{"compound": "gas-phase reaction SiH2(NHtBu)2 → Si(NHtBu)2 + H2", "method": "CCSD(T)//PBE0-D3(BJ)", "reaction enthalpy at 298 K [kJ/mol]": 127.3}
{"compound": "gas-phase conversion of InCl3 to In(SiCl3)Cl2 via silylation by SiHCl3 with release of HCl", "method": "r²SCAN-D4//ωB97X-D3(BJ)", "remark": "not checked against measurements", "reaction enthalpy at 298 K [kJ/mol]": 67.1}
{"compound": "TaCl5 + CH3 → TaCl4 + CH3Cl (abstraction, gas phase)", "method": "PBE0-D3(BJ)//ωB97X-D3(BJ)", "remark": "the same calculation in ωB97M-V missed its lab check on transition metals' reaction enthalpies; strong spin-orbit coupling is left out", "reaction enthalpy at 298 K [kJ/mol]": -0.2}
{"compound": "gas-phase reaction Mo(OtBu)6 → Mo(OH)(OtBu)5 + Me2C=CH2", "method": "ωB97M-V//PBE0-D3(BJ)", "remark": "not checked against measurements", "reaction enthalpy at 298 K [kJ/mol]": 59.2, "Gibbs energy of reaction at 298 K and 1 bar [kJ/mol]": -1, "Gibbs energy of reaction at 500 K and 1 bar [kJ/mol]": -43, "Gibbs energy of reaction at 700 K and 1 bar [kJ/mol]": -83}
{"compound": "gas-phase reaction Si(NMe2)4 + NH3 → Si(NH2)(NMe2)3 + HNMe2", "method": "CCSD(T)//PBE0-D3(BJ)", "remark": "not checked against measurements", "reaction enthalpy at 298 K [kJ/mol]": 9.1}
{"compound": "gas-phase reaction RuCp(allyl)(CO) + H2 → Ru(allyl)H(CO) + CpH", "method": "r²SCAN-D4//PBE0-D3(BJ)", "remark": "not checked against measurements", "reaction enthalpy at 298 K [kJ/mol]": 231.7}
{"compound": "gas-phase reaction Al(CH3)ClI → AlI + CH3Cl", "method": "ωB97M-V//PBE0-D3(BJ)", "remark": "not checked against measurements", "reaction enthalpy at 298 K [kJ/mol]": 284.2}
{"compound": "the gas-phase reaction SbH2(nPr) → SbH3 + propene", "method": "CCSD(T)//PBE0-D3(BJ)", "remark": "not checked against measurements", "reaction enthalpy at 298 K [kJ/mol]": 91.0}
{"compound": "the gas-phase reaction Mo(cyclo[CH2CHCHCHCHCHCH])(CO)2 + SiH3OH → MoH(cyclo[CH2CHCHCHCHCHCH])(OSiH3)(CO)2", "system": "second reactant: a molecular model of a lone silanol, in its smallest model; surface modeled: silica", "method": "PBE0-D3(BJ)//ωB97X-D3(BJ)", "remark": "not checked against measurements", "reaction enthalpy at 298 K [kJ/mol]": -62.8}
{"compound": "gas-phase reaction RuO3 → RuO + O2", "method": "CCSD(T)//PBE0-D3(BJ)", "remark": "not checked against measurements; a large T1 diagnostic; spin-orbit coupling is treated only roughly; the program warned about an electronic state", "reaction enthalpy at 298 K [kJ/mol]": 492.6}
{"compound": "gas-phase reaction SiPh(OMe)3 → SiHPh(OMe)2 + HCHO", "method": "ωB97M-V//PBE0-D3(BJ)", "remark": "not checked against measurements", "reaction enthalpy at 298 K [kJ/mol]": 207.0, "Gibbs energy of reaction at 298 K and 1 bar [kJ/mol]": 159, "Gibbs energy of reaction at 500 K and 1 bar [kJ/mol]": 125, "Gibbs energy of reaction at 700 K and 1 bar [kJ/mol]": 91}
{"compound": "gas-phase reaction CH3CH(CH3)NCHCH3 → CH3CHCH2 + CH3CHNH", "method": "ωB97M-V//PBE0-D3(BJ)", "remark": "not checked against measurements", "reaction enthalpy at 298 K [kJ/mol]": 89.9}
{"compound": "the gas-phase reaction WCl6 + NH3 → WCl5(NH2) + HCl", "method": "CCSD(T)//PBE0-D3(BJ)", "remark": "not checked against measurements", "reaction enthalpy at 298 K [kJ/mol]": -11.1}
{"compound": "gas-phase reaction AlH(CH3)Br → Al(CH3)Br + H", "method": "ωB97M-V//PBE0-D3(BJ)", "remark": "not checked against measurements", "reaction enthalpy at 298 K [kJ/mol]": 354.7}
{"compound": "the gas-phase reaction Si(CH3)3(OCH3) + Si(NH2)4 → Si(CH3)3(NH2) + Si(NH2)3(OCH3)", "system": "second reactant: a molecular model of an amino group; surface modeled: silicon nitride", "method": "PW6B95-D3(BJ)//ωB97X-D3(BJ)", "remark": "not checked against measurements", "reaction enthalpy at 298 K [kJ/mol]": 2.8}
{"compound": "gas-phase reaction CH3N(CH3)CH2CH2NCH2 → CH3N(CH3)CHCH2 + CH2NH", "method": "RPBE//PBE0-D3(BJ)", "remark": "not checked against measurements", "reaction enthalpy at 298 K [kJ/mol]": 19.9}
{"compound": "gas-phase ligand-exchange reaction Ga(CH3)3 + SiH2Cl2 → GaH(CH3)2 + SiHCl2CH3", "method": "ωB97M-V//ωB97X-D3(BJ)", "remark": "not checked against measurements", "reaction enthalpy at 298 K [kJ/mol]": -28.3, "Gibbs energy of reaction at 100 °C and 1 bar [kJ/mol]": -29.8, "Gibbs energy of reaction at 200 °C and 1 bar [kJ/mol]": -30.7, "Gibbs energy of reaction at 300 °C and 1 bar [kJ/mol]": -31.7, "Gibbs energy of reaction at 400 °C and 1 bar [kJ/mol]": -32.8}
{"compound": "oxidative addition RhCl(CO)(g) + CH3OH(g) → RhH(CH3O)Cl(CO)(g)", "method": "PBE0-D3(BJ)//ωB97X-D3(BJ)", "remark": "the same calculation in ωB97M-V missed its lab check on transition metals' reaction enthalpies", "reaction enthalpy at 298 K [kJ/mol]": -18.0}
{"compound": "gas-phase reaction B(iBu)Cl2 → BHCl2 + Me2C=CH2", "method": "ωB97M-V//PBE0-D3(BJ)", "remark": "not checked against measurements", "reaction enthalpy at 298 K [kJ/mol]": 126.3, "Gibbs energy of reaction at 298 K and 1 bar [kJ/mol]": 78, "Gibbs energy of reaction at 500 K and 1 bar [kJ/mol]": 44, "Gibbs energy of reaction at 700 K and 1 bar [kJ/mol]": 10}
{"compound": "gas-phase ligand-exchange reaction IrF6 + SiH2Cl2 → IrClF5 + SiH2ClF", "method": "ωB97M-V//ωB97X-D3(BJ)", "remark": "not checked against measurements; strong spin-orbit coupling is left out", "reaction enthalpy at 298 K [kJ/mol]": -74.1, "Gibbs energy of reaction at 100 °C and 1 bar [kJ/mol]": -81.8, "Gibbs energy of reaction at 200 °C and 1 bar [kJ/mol]": -83.8, "Gibbs energy of reaction at 300 °C and 1 bar [kJ/mol]": -85.8, "Gibbs energy of reaction at 400 °C and 1 bar [kJ/mol]": -87.8}
{"compound": "gas-phase reaction SiCl3CH3 → CH3 + SiCl3", "method": "CCSD(T)//PBE0-D3(BJ)", "remark": "not checked against measurements", "reaction enthalpy at 298 K [kJ/mol]": 392.8}
{"compound": "gas-phase reaction CH3CH(CH3)NC(CH3)NC(CH3)CH3 → CH3CHNC(CH3)NC(CH3)CH3 + CH3", "method": "ωB97M(2)//PBE0-D3(BJ)", "remark": "not checked against measurements", "reaction enthalpy at 298 K [kJ/mol]": 324.1}
{"compound": "gas-phase reaction AlHF2 → AlF + HF", "method": "r²SCAN+rVV10//PBE0-D3(BJ)", "remark": "the same calculation in ωB97M-V missed its lab check", "reaction enthalpy at 298 K [kJ/mol]": 257.0}
{"compound": "gas-phase reaction Se(OiPr)2 + NH3 → Se(NH2)(OiPr) + iPrOH", "method": "PBE0-D3(BJ)", "remark": "not checked against measurements", "reaction enthalpy at 298 K [kJ/mol]": -5.1, "reaction entropy at 298 K and 1 bar [J/(mol K)]": 41}
{"compound": "the gas-phase ligand exchange SiH(CH3)3 + Al(CH3)3 → Si(CH3)4 + AlH(CH3)2", "method": "ωB97M-V//ωB97X-D3(BJ)", "remark": "not checked against measurements", "reaction enthalpy at 298 K [kJ/mol]": -3.1, "Gibbs energy of reaction at 100 °C and 1 bar [kJ/mol]": 1.2, "Gibbs energy of reaction at 200 °C and 1 bar [kJ/mol]": 1.9, "Gibbs energy of reaction at 300 °C and 1 bar [kJ/mol]": 2.5, "Gibbs energy of reaction at 400 °C and 1 bar [kJ/mol]": 3.0}
{"compound": "gas-phase reaction B(NEt2)3 → BH(NEt2)2 + EtN=CHMe", "method": "CCSD(T)//PBE0-D3(BJ)", "remark": "not checked against measurements", "reaction enthalpy at 298 K [kJ/mol]": 131.4}
{"compound": "the gas-phase reaction InH2(tBu) → InH3 + Me2C=CH2", "method": "PBE0-D3(BJ)", "remark": "not checked against measurements", "reaction enthalpy at 298 K [kJ/mol]": 76.6, "reaction entropy at 298 K and 1 bar [J/(mol K)]": 135}
{"compound": "homogeneous gas reaction AlCl3 + H → AlCl2 + HCl (abstraction by H)", "method": "PBE0-D3(BJ)//ωB97X-D3(BJ)", "reaction enthalpy at 298 K [kJ/mol]": 47.7}
{"compound": "gas-phase reaction AlHBr2 → AlBr2 + H", "method": "ωB97M(2)//PBE0-D3(BJ)", "remark": "not checked against measurements", "reaction enthalpy at 298 K [kJ/mol]": 345.2}
{"compound": "MoI4 + SiH3 → MoI3 + SiH3I (abstraction, gas phase)", "method": "PW6B95-D3(BJ)//ωB97X-D3(BJ)", "remark": "the same calculation in ωB97M-V missed its lab check on transition metals' reaction enthalpies", "reaction enthalpy at 298 K [kJ/mol]": -78.9}
{"compound": "gas-phase reaction cyclo[C(CH(CH3)2)CH2CH2C(CH3)CHCH] → cyclo[C(C(CH3)2)CH2CHC(CH3)CHCH] + H2", "method": "CCSD(T)//PBE0-D3(BJ)", "remark": "not checked against measurements", "reaction enthalpy at 298 K [kJ/mol]": 107.5}
{"compound": "gas-phase reaction cyclo[CH2CH2CH2CH2CH2] → cyclo[CH2CH2CH2CH2CH] + H", "method": "ωB97M-V//PBE0-D3(BJ)", "reaction enthalpy at 298 K [kJ/mol]": 399.3}